Calculated properties

Calculations on a HfB$_2$(10$\bar{1}$1) (P6/mmm) contact to ZnSe(110) (F$\bar{4}$3m) with r2SCAN+rVV10 with HSE06 band edges (remark: this method failed a lab check: a barrier's change between two metals on one substrate) yield an electron barrier of 0.204 eV and a hole barrier of 2.14 eV.
Calculations on HfTe$_2$/ML Sb$_2$Te$_3$ with r2SCAN+rVV10 with HSE06 band edges (remark: this method failed a lab check: a barrier's change between two contacts, against spectra) yield an electron barrier of 0.371 eV and a hole barrier of 0.363 eV.
When Au on Ga2O3 (β) is measured, the Schottky barrier for electrons is 1.07 eV (n-type, e-beam evaporated contact, ideality factor 1.02, I-V). With r2SCAN+rVV10 with HSE06 band edges, we obtain for an Au(100) (Fm$\bar{3}$m) contact to Ga$_2$O$_3$(100) (C2/m) (remark: this method failed a lab check: a barrier's change between two metals on one substrate) an electron barrier of 0.375 eV and a hole barrier of 3.79 eV.
Calculations on MoTe2(001) (P2_1/m)/BaSnF6(11-20) (R-3) with r2SCAN+rVV10 with HSE06 band edges (remark: this method failed a lab check: a barrier's change between two metals on one substrate) yield an electron barrier of 1.45 eV and a hole barrier of 6.30 eV.